Calculations on Hg2SnMgS4 [No. 121] with DFT-PBEsol (remark: without LO-TO splitting) yield a highest phonon wavenumber at q = 0 (without LO–TO splitting) of 322 cm^-1.